| compound | space group | case | method | volume per atom [Å³ per atom] |
|---|---|---|---|---|
| half-Heusler TiPtGe | F-43m | -1.5% biaxial strain in the (110) plane | PBEsol | 16.9 |
| RbTlS | P3m1 | - | BEEF-vdW | 37.5 |
| Cd2HgSe3 | Cc | - | r²SCAN | 29.1 |
| Mo2Pb3Sb | Fmm2 | - | r²SCAN | 22.2 |